Simulation summary

| Compound | Symmetry | System | lab value | Functional | Remark | Result |
|---|---|---|---|---|---|---|
| orthorhombic Hf5PdGe2 | Cmcm | - | - | r2SCAN | - | ΔE_f -0.60 eV/atom |
| rhombohedral KAl11O16F2 | R-3m | (0001) slab, another termination | - | r2SCAN | may be polar | specific surface energy 0.69 J/m2 |
| trigonal NaSc6N2 | P-3m1 | - | - | PBEsol | - | ΔE_f -0.89 eV/atom |
| hexagonal ScAlO3 | P63cm | - | ScAlO3 (perovskite, Pnma): density = 4.28 g/cm³ | r2SCAN | - | density ρ 3.90 g/cm³; energy above the convex hull of competing phases 13 meV per atom; energy of cohesion 6.79 eV/atom |
| rhombohedral Gd4V3O4Se5 | R-3m | - | - | HSE06 | - | calculated minimum direct energy gap 2.74 eV; calculated electronic band gap E_g with SOC included 2.58 eV |
| cubic HgIn2O4 | Fd-3m | - | - | r²SCAN+rVV10 | - | G 39 GPa; elastic modulus (E) 108 GPa |
| orthorhombic AlB4C6N2 | Amm2 | - | - | r2SCAN | - | ΔE_f -0.31 eV/atom |
| triclinic PdWO4 | P-1 | - | - | r²SCAN+U | - | density ρ 7.76 g/cm³; energy above the convex hull of competing phases 107 meV per atom |
| cubic AgScTe2 | Fd-3m | - | - | r2SCAN | - | density ρ 6.30 g/cm³; energy of cohesion 3.73 eV/atom |
| orthorhombic PbGeO4 | Pbcn | interstitial Cu atom (Cu(i)) | - | r2SCAN | - | excess volume of the cell with one added Cu atom over the pristine cell 24.4 Å³; Δμ_tot of the cell upon incorporation of a single Cu atom 1 Bohr magnetons |
| tetragonal NaMg3Ga3Te8 | P-4 | - | - | HSE06 | - | calculated band gap 2.25 eV |
| tetragonal Ta5PtZn2 | P-4m2 | - | - | r2SCAN | - | ΔE_f -0.15 eV/atom |